Calculated properties

Compound & Space group & Case & Functional & Remark & Result \\
\hline
sphalerite zinc selenide & - & +2% biaxial strain in the (110) plane & DFT-LDA & - & strain energy per atom 6.517 meV/atom; direction-averaged in-plane stress σ$_{ip}$ (positive for tension) 2.613 GPa \\
ordered MgMnSi$_{0.75}$Ge$_{0.25}$ & I4mm & +1.5% uniaxial strain along [110], other dimensions held & HSE & not the ground state; doubtful & strain energy per atom 1.413 meV/atom; axial stress under uniaxial loading (tensile positive) 1.599 GPa \\